DFT results

single H$_{2}$O molecule on a pristine freestanding hexagonal SiO$_{2}$ bilayer; transition-state theory on rev-vdW-DF2 on r2SCAN+rVV10 geometries (remark: not checked against measurements; rough, by a factor of ten or more; no tunnelling); log10 of the rate of crossing the barrier through the sheet in s⁻¹ (per opening, from the gas at 1 bar, 25 °C) -0.2; log10 of the rate of crossing the barrier through the sheet in s⁻¹ (per opening, from the gas at 1 bar, 400 °C) 2.6